| Crystal | System | Method | Remark | Result |
|---|---|---|---|---|
| (2×1)-O/W(110) with 1/2 ML of O at 3-fold sites | reaction RuO4 → RuO3* + O*, surface cell area 1.13 nm² | rev-vdW-DF2//r2SCAN+rVV10 | r2SCAN+rVV10 missed its lab check on barriers; a higher saddle may lie on the way; a lower path may exist; other bonds change too | ETS relative to the separated reactants -6.21 eV |
| clean (100) surface of TiN | reaction [C4H9S]* + TiBr4 → Br* + [C4H9S]TiBr3 at a full inhibitor layer of butanethiol (bound by BuSH → C4H9S* + ½ H2; 5.6 per nm²), less one molecule per cell,, surface cell area 1.78 nm² | rev-vdW-DF2//r2SCAN+rVV10 | not checked against measurements; from a constrained structure, not a true saddle; the reference layer relaxed to a lower form | ETS relative to the separated reactants 1.81 eV; activation energy from the adsorbed state 2.23 eV |
| NH2/OH/NH-terminated amorphous Si2N2O (1.7, 3.4 and 3.4 groups/nm², respectively) | reaction N-H* + Ru(EtCp)2 → N-Ru(EtCp)* + EtCpH (Ru(EtCp)2 = bis(ethylcyclopentadienyl)ruthenium) at a full inhibitor layer of (dimethylamino)trimethylsilane (bound by SiMe3(NMe2) + H* → SiC3H9* + C2H7N; 2.5 per nm²), less one molecule per cell,, surface cell area 1.18 nm² | ωB97M-V//r2SCAN+rVV10 | not checked against measurements; its edge-sharing tetrahedra may be unusually reactive; one patch of a glass that a learned potential made; the slab has a lower form | ETS relative to the separated reactants 2.40 eV; activation energy from the adsorbed state 3.32 eV; increase in TS energy caused by the inhibitor, relative to the uninhibited surface, each at its best site 0.81 eV; ΔE, separated reactants → adsorbed products 1.76 eV; reaction energy between isolated reactants and isolated products 2.57 eV |
| bare Ru(10-10) | reaction Ru(EtCp)2 → Ru(EtCp)* + EtCp* (Ru(EtCp)2 = bis(ethylcyclopentadienyl)ruthenium) at a full inhibitor layer of aniline (bound by aniline → C6H6N* + ½ H2; 3.3 per nm²), 0.92 nm² cell | r2SCAN+rVV10 | not checked against measurements; from a constrained structure, not a true saddle; r2SCAN+rVV10's magnetism here may be an artefact; the inhibitors move aside, over an unknown barrier | ETS relative to the separated reactants 4.80 eV; increase in TS energy caused by the inhibitor, relative to the uninhibited surface, each at its best site 7.88 eV |
| OH-terminated amorphous HfO2 (6.7 OH nm⁻²) | reaction O-[C6H15Si]* + HfCl4 → O-HfCl3* + [C6H15Si]Cl at a full inhibitor layer of butyl(dimethylamino)dimethylsilane (bound by SiMe2(nBu)(NMe2) + H* → SiC6H15* + C2H7N; 2.5 per nm²), surface cell area 1.19 nm² | r2SCAN+rVV10 | not checked against measurements; one patch of a glass that a learned potential made | ETS relative to the separated reactants 1.49 eV; activation energy from the adsorbed state 1.97 eV; ΔE, separated reactants → adsorbed products -0.45 eV; reaction energy between isolated reactants and isolated products -0.19 eV |
| bare (111) face of iridium | reaction Ru(tmm)(CO)3 → C7H5O3Ru* + H* (by C-H scission; Ru(tmm)(CO)3 = tricarbonyl(trimethylenemethane)ruthenium) at a full inhibitor layer of aniline (bound by aniline → aniline*; 1.3 per nm²), surface cell area 1.59 nm² | optB88-vdW//r2SCAN+rVV10 | not checked against measurements; other bonds change too | ETS relative to the separated reactants -2.31 eV; increase in TS energy caused by the inhibitor, relative to the uninhibited surface, each at its best site -0.22 eV; ΔE, separated reactants → adsorbed products -2.81 eV |
| amorphous SiO2 with 4.1 OH per nm² | reaction [C10H22Si]H* + RuO4 → [C10H22Si]ORuO2(OH)* at a full inhibitor layer of (dimethylamino)dimethyl(octyl)silane (bound by SiMe2(nOct)(NMe2) + H* → SiC10H23* + C2H7N; 2.8 per nm²), 1.45 nm² cell | optB88-vdW//r2SCAN+rVV10 | not checked against measurements; one patch of a glass that a learned potential made; the reference layer relaxed to a lower form; the slab has a lower form | ETS relative to the separated reactants 0.41 eV; activation energy from the adsorbed state 1.09 eV; ΔE, separated reactants → adsorbed products -1.09 eV |
| OH-terminated amorphous InGaZnO4 (6.9 OH nm⁻²) | reaction O-H* + Ru(EtCp)2 → O-Ru(EtCp)* + EtCpH (Ru(EtCp)2 = bis(ethylcyclopentadienyl)ruthenium) at a full inhibitor layer of aniline (bound by aniline + OH* → C6H6N* + H2O; 4.3 per nm²), less one molecule per cell,, surface cell area 1.16 nm² | r2SCAN+rVV10 | not checked against measurements; a spectator ligand has slipped on or left its metal; from a constrained structure, not a true saddle; one patch of a glass that a learned potential made; the slab has a lower form | ETS relative to the separated reactants 2.62 eV; increase in TS energy caused by the inhibitor, relative to the uninhibited surface, each at its best site 2.00 eV |